DFT results

| Crystal | Space group | Case | Method | Remark | Result |
|---|---|---|---|---|---|
| dissociation of adsorbed CHNH2 into adsorbed CHNH and H on Ni/Si-terminated NiSi(010) (b < a < c setting) | - | - | RPBE//rev-vdW-DF2 | - | activation barrier relative to the adsorbed reactant 0.92 eV |
| the aqueous half-reaction [SnF(OH)3(H2O)2] + 2 H⁺ + 2 e⁻ ⇌ [SnF(OH)(H2O)2] + 2 H2O | - | - | LC-ωPBE-D3(BJ)/SMD//B3LYP-D4 with no outer waters | the same calculation in ωB97M-V/SMD missed its lab check; the method's mean absolute error on like measurements is 0.44 V | E° vs SHE 0.21 V |
| H3PO4-assisted Si-N hydrolysis step in aqueous etching of SiCN (modeled by the Si(NH2)3-NHSi(CH3)3 cluster) | - | 3 additional explicit H₂O, etchant at 1 mol L⁻¹, associative reaction path | ωB97M-V/C-PCM//B3LYP-D4 | this method missed its lab check; in ωB97M-V/SMD it lies below a neighboring minimum, so is no barrier from that side | G_rel of the 3rd TS (H transfer, T = 25 °C, zero at separated reactants) -40.2 kJ/mol |
| amorphous Al2O3 surface of 7.2 OH/nm² carrying the O-MoOCl3* product of the MoOCl4 step O-H* + MoOCl4 → O-MoOCl3* + HCl | - | reaction MoOCl3* + H2 → MoHOCl2* + HCl, cell footprint 1.11 nm² | r2SCAN+rVV10 | one patch of a glass that a learned potential made; the slab has a lower form | product-state length of the newly formed Mo–H bond 1.69 angstrom |
| clean TiN(100) surface | - | reaction [C5H4N]* + Ru(EtCp)(dmpd) → dmpd* + [C5H4N]Ru(EtCp)* (Ru(EtCp)(dmpd) = (2,4-dimethylpentadienyl)(ethylcyclopentadienyl)ruthenium) at a full inhibitor layer of pyridine (bound by pyridine → C5H4N* + ½ H2; 4.5 per nm²), 1.78 nm² supercell, gas pressure 10 Pa | transition-state theory on rev-vdW-DF2//r2SCAN+rVV10 | not checked against measurements; from a constrained structure, not a true saddle; the final products' energy is unknown; with estimated vibrations | log10 of the net rate per site in s⁻¹ at 150 °C, for this reaction in the absence of competing ones -84.8; log10 of the net rate per site in s⁻¹ at 250 °C, for this reaction in the absence of competing ones -68.9; log10 of the net rate per site in s⁻¹ at 350 °C, for this reaction in the absence of competing ones -58.1 |
| gas-phase dissociative ionization e⁻ + W(NtBu)2(NMe2)2 → W(NtBu)(NMe2)2 + NtBu⁺ (rearranged) + 2 e⁻ | - | - | ωB97M-V//ωB97X-D3(BJ) | not checked against measurements | 0 K thermochemical threshold energy 11.30 eV |
| gas-phase ion-pair formation e⁻ + GeCl2(py) → GeCl2⁻ + pyridine⁺ + e⁻ | - | py: pyridine | PBE0-D3(BJ)//ωB97X-D3(BJ) | not checked against measurements | 0 K thermochemical threshold energy 8.47 eV |
| CHCHCHCCH adsorbed on the Al-terminated RuAl(100) surface | - | - | RPBE//rev-vdW-DF2 | the same calculation in rev-vdW-DF2 missed its lab check | formation energy (reference species: CH4(g), H2(g)) 7.53 eV |
| Nb lattice-matched in-plane to an Pd(111) substrate | - | - | rev-vdW-DF2 | the same calculation in r2SCAN+rVV10 missed its lab check on wetting; the program warned about an electronic state | E_b(1 ML) = (E_slab + N E_atom − E_ML/slab)/N 7.17 eV |
| InGaZnO4 | P2/m | Al on Zn's site next to a vacancy of O, with its cations ordered, on the O site with 2 Ga + 2 Zn neighbours at a mean 2.03 Å, net spin 1 μB at charge +2 and 0 μB at charge +1, in a metastable form at charge +2 | HISS | one charge is never the lowest (negative U); the pair isn't bound at some charges; this method missed its lab check | E(2+/+) - E_VBM 2.27 eV; E_CBM - E(2+/+) 1.78 eV |
| amorphous Ga2O3 (a-Ga2O3) | - | O atom (neighbours Ga at 1.84 Å (which has 4 O), Ga at 1.84 Å (4 O), Ga at 2.00 Å (5 O)), undefected host, quenched structure no. 4, broadening width 1 eV, energies corrected to reproduce the experimental peak in ZnO | LAK with a full core hole on r2SCAN geometries | not checked against measurements; a learned potential made the glass | O K-edge absorption intensity at the top of peak 1 of 3 (as a cross section) 0.98 Mb; O K-edge absorption cross section at the 2nd of 3 peaks 0.98 Mb; O K-edge NEXAFS cross section at the 3rd of 3 maxima 0.86 Mb |
| the reaction Mo((CH3)3CN)2(N(CH3)2)2* → Mo(CH3C(CH2)(CH3)N)((CH3)3CN)(N(CH3)2)2* + H* on Si-terminated tetragonal MoSi2(112) | - | - | RPBE//rev-vdW-DF2 | - | activation barrier relative to the adsorbed reactant 1.78 eV; transition-state energy referenced to the vapor-phase reactant 1.72 eV |
| amorphous In-Zn mixed oxide with a molar In-to-Zn ratio of 1:3 | - | Zn atom (bonded to 4 O; 2.43 Å from the defect) at an O vacancy holding two H (charge +2; as one H on metal and a hydroxyl; the missing O was bonded to 1 In and 3 Zn; nearest metals Zn at 2.0 Å, Zn at 2.3 Å, Zn at 2.4 Å, In at 2.4 Å and Zn at 3.2 Å) | LAK on r2SCAN geometries | such values missed their lab check; a learned potential made the glass; the sign means little, as η is near 1 | QCC C_Q for Zn-67 -24.2 MHz |
| Cl solute at the fcc Cu Σ5 (001) twist boundary | - | 1.56 at/nm² of solute | RPBE | the same calculation in r2SCAN missed its lab check | minimum segregation energy over all sites, relative to the most stable bulk Cu site (negative if bound) -0.76 eV |
| low quartz (silicon(IV) oxide) | - | Li_i, net magnetization 1 μB (q = 0), 0 μB (q = -1) | HSE06 | one charge is never the lowest (negative U) | generalised configuration coordinate offset ΔQ between the 0 and -1 charge states 11.49 amu^½ Å; maximum displacement of any atom between the q = 0 and q = -1 geometries 1.48 angstrom |
| gas-phase dissociative electron attachment e⁻ + Si(NMe2)3(OiPr) → Si(NMe2)2(OiPr)⁻ + NMe2 | - | - | B2GP-PLYP-D3(BJ)//ωB97X-D3(BJ) | not checked against measurements | 0 K thermochemical threshold energy 3.21 eV |